Simulation summary

Zr₃Te (I4̄, tetragonal), absolute temperature 600 K
functional: r²SCAN
remark: metallic, and in good metals electrons carry most of the heat; the lattice part leaves out scattering by electrons, so may be too high
κ_lat: 1.7 W/mK
isotope-pure lattice thermal conductivity (LTC): 1.7 W/mK
lattice thermal conductivity κ_L for 100 nm grains: 1.3 W/mK
lattice thermal diffusivity: 0.94 mm²/s
isochoric volumetric heat capacity: 1.78 MJ/(m³ K)
heat-capacity-weighted mean anharmonic linewidth relative to frequency (%): 1.7